Simulation summary

r²SCAN+rVV10 predicts that Sr$_4$Zr$_3$TiO$_{12}$ (P$\bar{1}$, triclinic) has a smallest separation ΔE$_{min}$ to the next band for near-edge hole states of 0.01 eV, a hole effective mass in the lightest direction of 2.54 m0, a highest hole effective mass in any crystal direction of 5.32 m0, a depth of the highest opposite-spin valence state below the valence band maximum of 0.00 eV and a separation ΔE between the top valence band and the next lower band at the hole band edge of 0.11 eV.
DFT-r2SCAN predicts that Ba3Y2O6 (I4/mmm) has a smallest separation ΔE$_{min}$ to the next band for near-edge hole states of 0.04 eV, a hole effective mass in the lightest direction of 1.14 m0, a depth of the highest opposite-spin valence state below the valence band maximum of 0.00 eV and a separation ΔE between the top valence band and the next lower band at the hole band edge of 0.11 eV.